Calculated properties

Q: What does r²SCAN give for NaV3O6 [P63/m]?
A: The fully quasi-harmonic mean linear thermal expansivity at T = 300 K computed with r2SCAN is 10.5 ppm/°C and the fraction of the positive contribution to thermal expansion canceled by modes with negative Grüneisen parameters at 300 K (r2SCAN) is 0.00 %.